When Sc3Zn (space group I4/mmm, no. 139) is calculated with PBEsol, the V/N is 20 Å³ per atom.
We ran r²SCAN0 on Ga5P3AsSb (space group R3m, no. 160) and found that its V/N is 22 Å³ per atom.
We ran PBEsol on BiSbO4 (space group Cm, no. 8) and found that its isotropic shear modulus μ (Hill approximation) is 37.01 GPa, its VRH-averaged elastic modulus E is 98.75 GPa, its ν (Hill average) is 0.334, its polycrystalline longitudinal elastic wave velocity v_l is 4.538 km s⁻¹ and its speed of sound (shear waves, polycrystal) is 2.265 km s⁻¹.
When SrAs2Se2S2 (space group P1, no. 1) is calculated with PBEsol, the K_0 is 21 GPa.
We ran PET-OMAD-S (machine-learned potential) on pyrite PdSe2 ((001) biaxial strain, ε = +2.25%) and found that its E_strain is 5.406 meV/atom and its avg. in-plane stress (+ = tension) is 2.154 GPa.
When In2Te (space group C2/m, no. 12) ((001) biaxial strain, ε = -4.5%) is calculated with HSE06 (remark: doubtful), the E_strain is 18.07 meV/atom and the avg. in-plane stress (+ = tension) is -0.133 GPa.
We ran TASK on AuGaSiSe4 (space group I-4, no. 82) and found that its hole eff. mass (directional harmonic avg.) is 1.426 m0.
When ScMnPb (space group P63/mmc) is calculated with PBEsol, the V/N is 19 Å³ per atom.